Computed values

| crystal | space group | case | method | remark | binding energy of interstitial oxygen to the vacancy excluding ZPE (positive for attraction) [eV] | vacancy trap binding energy for the oxygen interstitial (attraction positive, r2SCAN ZPVE included) [eV] |
|---|---|---|---|---|---|---|
| cobalt disilicide | Fm-3m, no. 225 | O at a vacancy trap on the Co sublattice, nearest neighbors of O: 2 Si | PBEsol on rescaled r²SCAN geometries | not checked against measurements | 1.14 | 1.14 |
| titanium monocarbide | Fm-3m, no. 225 | O at a vacancy trap on the Ti sublattice, O surrounded by 5 Ti and 2 C, with matrix C pushed off the regular sites | RPBE on rescaled r²SCAN geometries | not checked against measurements; the lone vacancy reconstructs, with host C displaced off the lattice sites | 3.37 | 3.37 |